Crystal; Space group; Case; Theory; Remark; Result
amorphous InGaZnO4; -; "O atom (bonded to 2 In and 1 Zn; 2.87 Å from the defect) at interstitial H (charge -1; as H on metal; nearest metals Zn at 1.8 Å, In at 1.8 Å, In at 2.6 Å, In at 3.2 Å and Ga at 3.3 Å)"; HSE06 on r2SCAN geometries; "such values missed their lab check; a learned potential made the glass; usually not the lowest form at this charge; includes a lasting rearrangement of the glass"; ¹⁷O quadrupolar coupling constant C_Q 4.20 MHz
amorphous SiO2 with a surface Si-CH3 density of 4.1 nm⁻²; -; "N atom (in a molecule with no bond to the surface; bonded to 2 C and Hf; one of 4 alike) of intact adsorbed Hf(NEtMe)4, coverage 0.69 per nm²"; HSE06 ΔSCF on r2SCAN+rVV10 geometries; "its lab check passed, but had no case like this; one small patch, and a learned potential made the glass"; N 1s core ionization energy (relative to the vacuum level of the surface with no adsorbate, calibrated using one experimental peak) 402.13 eV
amorphous Si3N4 surface with 4.3 NH2 nm⁻² and 4.3 NH nm⁻²; -; "H2O adsorbed on a full inhibitor layer of CF3COOH (bound by CF3COOH + NH2* → C2O2F3* + NH3; 3.4 per nm²), 1.16 nm² cell"; r2SCAN+rVV10; "one patch of a glass that a learned potential made; the slab has a lower form"; "μ_cell(after adsorption) − μ_cell(before adsorption), positive for the positive end outward 0.09 e Å; ZPE correction to the adsorption energy 0.08 eV; adsorption entropy ΔS_ads at 250 °C and 1 bar, harmonic approximation -128 J/(mol K)"
m-hafnium oxide; -; Mg(Hf)–Si(Hf) center, charge -2, C1 symmetry, local vibrational mode: the 2nd highest of 2, mainly a stretch of O-Si; DFT-r2SCAN; "its lab check passed, but had no case like this; may lie within the host's longitudinal optical band"; "harmonic frequency 866 cm⁻¹; harmonic LVM frequency ω with ³⁰Si instead of ²⁸Si as the defect Si atom 861 cm⁻¹; harmonic vibrational frequency with ¹⁸O substituted for ¹⁶O at an O site 1.65 Å from the defect Si atom 840 cm⁻¹"
polar orthorhombic (Pca21) HfO2 with Al on 12.5% of the cation sites and compensating vacancies on 3.12% of the O sites, with the dopants filling adjacent cation planes in turn, normal to the polar phase's b axis; -; stress-free, Hf28Al4O62 cell; DFT-HSE06; not checked against measurements; calculated energy band gap (counting any defect levels) 5.68 eV
Ru; Fm-3m; Ge on Ru's site at the coherent twin boundary on (111); DFT-r2SCAN; -; "Bader charge on Ge at the site closest to the fault plane 0.16 e; nearest-neighbor distance of Ge on the site nearest the fault plane 2.681 Å; Bader charge of Ge far from the fault 0.13 e; nearest-neighbor distance of Ge far from the fault 2.722 Å; ΔV_rel at a site remote from the fault plane 1.3 Å³"
dissociation of adsorbed CH2CHCC into adsorbed CHCHCC and H on Mo(111); -; -; optB88-vdW//rev-vdW-DF2; the same calculation in rev-vdW-DF2 missed its lab check; Ea from the adsorbed reactant 0.66 eV
clean W(110) surface; -; "tetrakis(dimethylamido)zirconium adsorbed on a full inhibitor layer of butanethiol (bound by BuSH → C4H9* + S* + ½ H2; 2.7 per nm²), less one molecule per cell,, 1.48 nm² cell"; transition-state theory on r2SCAN+rVV10; "not checked against measurements; its electronic state is in doubt; with estimated vibrations"; "Arrhenius activation energy Ea,des for desorption of the intact molecule, T = 250 °C 1.00 eV; log₁₀ of the Arrhenius prefactor for desorption of the intact molecule, in s⁻¹, at 250 °C 19.0; log10 of the rate constant for non-dissociative desorption in s⁻¹ at 150 °C 7.1; log10 of the rate constant for non-dissociative desorption in s⁻¹ at 250 °C 9.4; log10 of the rate constant for non-dissociative desorption in s⁻¹ at 350 °C 10.9"